First-principles data

- baddeleyite-type hafnium(IV) oxide, Nb_Hf–C_O center, charge -2, spin 1/2, on the O site with 4 Hf at a mean 2.20 Å, about C1 symmetry, nucleus: Hf with 6 O at 2.06 to 2.27 Å and 1 C at 2.20 Å, 3.43 Å from the atom with the most spin: DD-PBE0 on HSE06 geometries net spin on the atom (in its Voronoi cell) 0.011 electrons
- 4H-carborundum, Al_Si–Al_Si center, 4H polytype, charge -1, spin 1/2, on the hexagonal site of Si and the hexagonal site of Si, about Cs symmetry, nucleus: Si with 4 C at 1.83 to 1.90 Å, 1.83 Å from the atom with the most spin, mean of 2 alike: r2SCAN on HSE06 geometries net spin on the atom (in its Voronoi cell) 0.000 electrons